Calculated properties

Within DFT-r2SCAN, 3C-SiC (F-43m) with B on 3.12% of the C sites (1.5×10²¹ cm⁻³) (periodic array of neutral dopants, at the undoped r2SCAN lattice, no spin-orbit coupling) (remark: not checked against measurements) is found to have a projection of the CBM state onto B of 1.0 % and an exchange splitting of the conduction band minimum (minority minus majority spin) of 0.003 eV.